Calculations on Ir7Ag in Fm-3m with MACE-MPA-0 (machine-learned potential) yield a mean atomic volume of 15 A^3/atom. Calculations on Ni3InSn2 in P6/mmm with GGA-PBEsol (remark: without LO-TO splitting) yield a highest Γ-point phonon frequency of 254 cm^-1. Calculations on CePt2Al3 in P6/mmm with r2SCAN meta-GGA yield a formation energy per atom of -1.0 eV/atom. Calculations on perovskite YScO3 with r2SCAN meta-GGA yield an E_onset (α = 10 μm⁻¹) of 5.442 eV, a spectral reflectance at 589 nm of 12.90 %, a refractive index at 589 nm of 2.121, a k at 589 nm of 0.000 and a refractive index at 193 nm of 2.854. Calculations on PbGe8C in R3m with MACE-MPA-0 (machine-learned potential) yield a bulk modulus of 57 GPa. With HSE06 hybrid DFT, we obtain for La3Au2 in R-3c (remark: without LO-TO splitting) a highest Γ-point phonon frequency of 128 cm^-1. Calculations on CaAs in P63/mmc (started as NiAs type) with DFT-LDA yield a N(E) within ~0.2 eV of E_F of 0.682 states/eV per atom, a ⟨v_F⟩ of 5.072 10⁵ m/s and an E − E(P-62m) of 296.7 meV per atom. With GGA-PBEsol, we obtain for CrFe2Ru in P4mm (remark: not the ground state) a magnetization M of 1.2 μB/atom. With r²SCAN+SOC, we obtain for MgY2Pd3 in P4/mmm a formation energy per atom of -0.8 eV/atom. With r²SCAN+D3(BJ), we obtain for Ga2S2Te in R-3m (-3% biaxial strain in the (0001) plane, other dimensions held) a N(E) within ~0.2 eV of E_F of 0.216 states/eV per atom, a strain energy of 23.38 meV per atom and a ⟨σ_∥⟩ (tension positive) of -6.079 GPa. Calculations on WTi5Al2 in P-4m2 with PET-OMat-S (machine-learned potential) yield a mean atomic volume of 16 A^3/atom. Calculations on Au3In in Pmmn with r2SCAN meta-GGA yield a formation energy per atom of -0.1 eV/atom. With HSE06 hybrid DFT, we obtain for Cu4Cd2HfSnS8 in Amm2 ([100] axis strained uniaxially by -0.8%) a theoretical lowest direct band-gap energy E_dir of 1.737 eV, a strain energy of 0.155 meV per atom and an applied uniaxial stress (σ > 0 for tension) of -0.595 GPa. Calculations on Li2PdBr6 in R-3 with r²SCAN+D3(BJ) yield a bulk modulus of 18 GPa. Calculations on ordered Zn0.5Cd0.5GePAs in C2 with HSE06 hybrid DFT yield a theoretical bandgap energy of 1.3 eV. With r2SCAN meta-GGA, we obtain for TaP in I41md (biaxial ε_∥ = -3%, (100) plane) a strain energy of 32.17 meV per atom and a ⟨σ_∥⟩ (tension positive) of -10.99 GPa. Calculations on ordered Mg0.8Zn0.2Se0.2Te0.8 in I-4m2 (at the lattice parameters of Cd4ZnSeTe4) with GGA-PBEsol yield a bulk modulus of 36 GPa. Calculations on Ni2Cu in P-3m1 (biaxial ε_∥ = +0.75%, (0001) plane) with EAM (force field) yield a strain energy of 1.329 meV per atom and a ⟨σ_∥⟩ (tension positive) of 2.455 GPa. Calculations on MoPb2S4Se2 in P-3m1 with PBEsol+DMFT yield a maximum dynamically screened moment of a d shell in the paramagnetic state of 0.454 Bohr magnetons, a largest instantaneous d-shell magnetic moment of 1.907 Bohr magnetons and a quasiparticle mass enhancement factor m*/m_b of 1.156. With PET-OMat-S (machine-learned potential), we obtain for ZrTiMoPd in P4mm (remark: without LO-TO splitting) a highest Γ-point phonon frequency of 267 cm^-1. Calculations on Li3Dy in Fm-3m with GGA-PBEsol yield a theoretical bandgap energy of 0.0 eV. Calculations on ZrSiS4 in I41/amd with GGA-PBEsol yield a Hill-averaged shear modulus G_H of 42.29 GPa, a modulus of elasticity (Hill average) of 109.6 GPa, a single-crystal elastic constant C11 of 150.4 GPa, a single-crystal elastic constant C12 of 30.90 GPa and a single-crystal elastic constant C13 of 60.75 GPa. Calculations on VCo2 in Fd-3m with GGA-PBEsol yield a D_calc of 8.483 g cm⁻³, a mean nearest-neighbour (NN) spacing of 2.400 Å, a lattice parameter a of 6.418 Å and an average nearest-neighbor distance at the 6-coordinate Co site of 2.269 Å. With TASK, we obtain for TaSi6CGe6 in Cm a N(E) within ~0.4 eV of E_F of 0.251 states/eV per atom. Calculations on ordered SnZnSe0.5Te1.5 in I4/mmm with PET-OMAD-S (machine-learned potential) yield a mean atomic volume of 26 A^3/atom. Calculations on FeSn in C2/m (spins alternating (010) planes) with BEEF-vdW yield a magnetization M of 0.0 μB/atom. Calculations on Ga6S2OSe6 in Imm2 with r2SCAN meta-GGA yield a mean atomic volume of 24 A^3/atom. Calculations on WAlO4 in C2/m ((001) biaxial strain, ε_∥ = +2.4%, ε_⊥ = 0) with GLLB-SC (remark: doubtful) yield a direction-averaged hole mass m_h (harmonic mean) of 8.839 mₑ. With vdW-DF3-opt2, we obtain for A15 Nb3Pt (biaxial ε_∥ = -2%, (110) plane) a N(E) within ~0.2 eV of E_F of 1.248 states/eV per atom. Calculations on AuAgPd2In2 in P3m1 (biaxial ε_∥ = +3%, (0001) plane) with GGA-PBEsol (remark: doubtful) yield a strain energy of 23.82 meV per atom. Calculations on Ce2PdIn8 in P4/mmm (+3% uniaxial strain along [100]) with r2SCAN meta-GGA yield a theoretical bandgap energy of 0.0 eV. Experiment gives unstrained Ce2PdIn8 (P4/mmm) a band gap of 0 eV (a metal, no gap). Calculations on Hf4CoNi3Ge4 in I-42m with r2SCAN meta-GGA yield a formation energy per atom of -0.7 eV/atom.